Computed values

When VWF₆ (R-3) is calculated with r²SCAN, the largest local moment is 2.06 μB, the magnetisation μ0M is 0.54 T, the modulus of the electron spin polarization P(EF) is 100 % and the lowest energy among non-FM spin configurations, referenced to FM is 10 meV per magnetic atom.
We ran a study of an altermagnet's splitting in HSE06 (with r2SCAN's k-mesh correction) on CrTh₂VS₆ (P2₁/c) (remark: from a coarse k-mesh) and found that its average altermagnetic spin splitting (HSE06) is 0.039 eV.
We ran PBEsol, harmonic on CsRbAu₂I₆ (I-4m2) (element: Rb) and found that its lowest Γ-point optical phonon frequency (PBEsol, negative if imaginary) is 16 cm^-1, its highest Γ-point phonon frequency without LO-TO splitting (PBEsol) is 190 cm^-1, its lowest phonon frequency at cell-doubling q-points (PBEsol, negative if imaginary) is 13 cm^-1, its largest imaginary phonon frequency from PBEsol (shown as negative, 0 if none) is 0 cm^-1, its upper edge of the PBEsol phonon spectrum is 190 cm^-1 and its ⟨ωph⟩ from PBEsol is 62 cm^-1.
When ZnBe₄O₅ (Cmc2₁) is calculated with HSE, the calculated minimum direct energy gap is 6.70 eV.
When CaCu5-type LaNi₅ is calculated with GGA-PBEsol (remark: the magnetic order is undecided), the largest local moment is 0.33 μB, the magnetisation μ0M is 0.18 T, the modulus of the electron spin polarization P(EF) is 25 % and the lowest energy among non-FM spin configurations, referenced to FM is 3 meV per magnetic atom.
When TlAlSe₂ (I-4m2) is calculated with HSEsol, the calculated band gap is 1.73 eV.
When KLiMgCl₄ (I-4) is calculated with HSE, the calculated minimum direct energy gap is 6.56 eV.
We ran r2SCAN+rVV10 on BaTeO₃ (R3c) and found that its net spin moment is 0.00 μB per atom.